DFT results

KMnSbCl6 in P312; DFT (r2SCAN) (remark: the magnetic order is undecided); magnetic moment 0.00 μ_B/atom
RbVSe2 in Fddd; DFT (PBEsol) (remark: the magnetic order is undecided); magnetic moment 0.00 μ_B/atom
SrCuN in P42/mmc; DFT (r2SCAN); magnetic moment 0.00 μ_B/atom
Lu3H3Te2Se in P3m1; vdW-DF-cx; magnetic moment 0.00 μ_B/atom
radium actinium bismuth oxide Ra2AcBiO6 in P21; DFT (r2SCAN); magnetic moment 0.00 μ_B/atom
lanthanum rhenium phosphide LaRe2P2 in I4/mmm; DFT (PBE); magnetic moment 0.00 μ_B/atom
Gd3Mg2Au5 in R-3m; DFT (PBE); magnetic moment 0.00 μ_B/atom
niobium vanadium oxide NbVO5 in P4/n; DFT (r2SCAN); magnetic moment 0.00 μ_B/atom